{"formula": "Si(100)-(2×1), with one H on each dimer atom versus amorphous SiO2 with 4.1 OH per nm²", "case": "initial uptake of (2,4-dimethylpentadienyl)(ethylcyclopentadienyl)ruthenium with no inhibitor, precursor at 10 Pa", "xc": "transition-state theory on HSE06-D3(BJ)//r2SCAN+rVV10 (no better than guessing on published processes)", "remark": "r2SCAN+rVV10 missed its lab check on sticking probabilities; first steps on ideal surfaces, not a film's selectivity; one patch of a glass that a learned potential made; the slab has a lower form; this approach missed its lab check on selectivity; uptake on SiO2 is rough", "decadic logarithm of the rate of uptake on H-terminated Si normalised to that on SiO2 (250 °C)": -7.6, "decadic logarithm of the rate of uptake on H-terminated Si normalised to that on SiO2 (350 °C)": -7.2}